Computed values

When trigonal Ac2 Br2 Se1 Te1 (space group P-3m1, No. 164) is calculated with M06-SX, the calculated band gap is 1.3 eV.